Calculated properties

PtS₂ (platinum(IV) sulfide), 2D form by GGA-PBEsol => lowest optical-branch frequency at the BZ center (negative for an imaginary mode) 300.3 1/cm